DFT results

Ta4Nb3 (R-3m), neutral Nb vacancy (next to 1 Nb and 7 Ta), 28-atom cell / AM05 / density of states N(E) averaged over approximately EF ± 0.4 eV 1.269 states/eV per atom